In₂Al₃As₃P₂ (Imm2)
functional: DFT (PBEsol)
mean distance from As to its 4 nearest neighbours: 2.530 Å

InGa₂Al₂As₅ (Cm)
functional: DFT (PBE)
mean distance from As to its 4 nearest neighbours: 2.527 Å